Simulation summary

Hf5Ru4Ni(110) surface [P4/mmm, #123], d_slab = 9.0 Å by DFT (r2SCAN) => density of states within about 0.2 eV of the Fermi level 0.679 states/eV per atom
SrPtIn, thin (001)-oriented layer, about 14 Å thick, orientation given in the ordered crystal's axes, with nickel in place of the outermost platinum by HISS => density of states within about 0.2 eV of the Fermi level 0.420 states/eV per atom
Au5Cu4Ge(101) surface [P4/mmm, #123], d_slab = 6.1 Å by hybrid DFT (HSE06) => density of states within about 0.2 eV of the Fermi level 0.282 states/eV per atom
MgCuS2 [P3m1], (11-20) surface, 7.6 Å film by DFT (LDA) => density of states within about 0.2 eV of the Fermi level 0.557 states/eV per atom